First-principles data

fibrous red P [No. 2], (-221)-oriented surface, outermost layer P (out of 6 P), subsurface 3 P (out of 7 P), 4 P, 4 P (out of 7 P), 5 P (out of 6 P) and 8 P / r2SCAN+rVV10 / outward relaxation of surface P atoms relative to the slab center: 0.11 angstrom
SrFe(PO4)F2 [No. 14], (010)-oriented surface, outermost layer O, subsurface Sr / r2SCAN+U / γ_surf: 0.77 J m⁻²
double perovskite Ba2InNbO6, N substituting for O / r2SCAN with HSE06 band edges (remark: further charges may be stable) / zero-phonon energy for electron capture at a centre of charge 0: 3.31 eV / Franck-Condon shift dFC for capture of an electron by a center of charge 0: 1.20 eV / average phonon energy for electron capture in charge state 0: 53 meV / lower-bound Huang-Rhys factor for capture of an electron by the defect with charge 0: 22.8 / classical barrier for electron capture by multiphonon emission at a center of charge 0: 0.92 eV / peak photon energy emitted if electron capture by the 0 charge state is radiative: 2.11 eV
La2OSeF2 [No. 166], O vacancy, in the growth limit that most favours this defect / r2SCAN with HSE06 band edges (remark: further charges may be stable) / energy of formation for net charge +2 with the electron chemical potential at the VBM: -3.73 eV / energy of formation for net charge +1 with the electron chemical potential at the VBM: -1.72 eV / energy of formation for net charge 0 with the electron chemical potential at the VBM: 1.28 eV / energy of formation for net charge -1 with the electron chemical potential at the VBM: 4.32 eV / energy of formation for net charge -2 with the electron chemical potential at the VBM: 7.80 eV